## CaZn3O4 in No. 115
BLYP results
direction-averaged hole mass mh (harmonic mean): 1.912 mₑ
arithmetic mean of the Voigt and Reuss shear moduli: 33.14 GPa
Young's modulus E in the Hill approximation: 91.38 GPa
elastic modulus C11: 189.9 GPa
elastic modulus C12: 72.73 GPa

## HfSiC2 in No. 186
PBEsol results
direction-averaged hole mass mh (harmonic mean): 0.381 mₑ
arithmetic mean of the Voigt and Reuss shear moduli: 56.60 GPa
Young's modulus E in the Hill approximation: 153.2 GPa
elastic modulus C11: 291.5 GPa
elastic modulus C12: 101.0 GPa

## Na2CdSnSe4 in No. 82
LDA results
direction-averaged hole mass mh (harmonic mean): 0.447 mₑ

## chalcopyrite zinc silicon nitride
rSCAN results
direction-averaged hole mass mh (harmonic mean): 1.188 mₑ

## AgGaGeSeS3 in No. 1
PBEsol results
remark: doubtful
direction-averaged hole mass mh (harmonic mean): 1.729 mₑ

## Cu2BeSiS3Se in Cm
PBEsol results
direction-averaged hole mass mh (harmonic mean): 0.484 mₑ
arithmetic mean of the Voigt and Reuss shear moduli: 40.91 GPa
Young's modulus E in the Hill approximation: 106.8 GPa
VRH Poisson's ratio: 0.306
longitudinal wave velocity of the polycrystalline aggregate: 5.939 km/s

## Ba2Al2O5 in C2/m
PBEsol results
remark: doubtful
direction-averaged hole mass mh (harmonic mean): 2.753 mₑ

## HfSnPtS6 in No. 156
r2SCAN-L results
direction-averaged hole mass mh (harmonic mean): 1.462 mₑ

## La6Cu2SiGeSe14 in P3
vdW-DF3-opt1 results
direction-averaged hole mass mh (harmonic mean): 0.791 mₑ
energy of mixing ΔE_mix (reference states: La3CuSiSe7 and La3CuGeSe7, both in space group P63): 0.147 meV/atom

## InGaAl3N5 in No. 160
r2SCAN results
direction-averaged hole mass mh (harmonic mean): 0.709 mₑ

## Ga2AlSbAs2 in No. 8
LDA results
direction-averaged hole mass mh (harmonic mean): 0.106 mₑ

## Cs2K2H3Br in Pmmm
LDA results
remark: doubtful
direction-averaged hole mass mh (harmonic mean): 1.320 mₑ

## Zn3SeTe2 in No. 119
LDA results
direction-averaged hole mass mh (harmonic mean): 0.203 mₑ
arithmetic mean of the Voigt and Reuss shear moduli: 24.64 GPa
Young's modulus E in the Hill approximation: 65.69 GPa
elastic modulus C11: 105.7 GPa
elastic modulus C12: 37.46 GPa

## Be2Cd2SeS3 in No. 6
GLLB-SC results
direction-averaged hole mass mh (harmonic mean): 0.564 mₑ

## BaO3 in Aea2
HLE16 results
direction-averaged hole mass mh (harmonic mean): 3.382 mₑ

## NaGeP in No. 160
PBEsol results
direction-averaged hole mass mh (harmonic mean): 0.438 mₑ
arithmetic mean of the Voigt and Reuss shear moduli: 27.50 GPa
Young's modulus E in the Hill approximation: 67.92 GPa
elastic modulus C11: 110.5 GPa
elastic modulus C12: 23.34 GPa